First-principles data

BEEF-vdW predicts that Al3In3SbAs5 (#8) has an enthalpy of mixing ΔH_mix from the Cm end members In6SbAs5 and Al6SbAs5 of 4.418 meV atom⁻¹.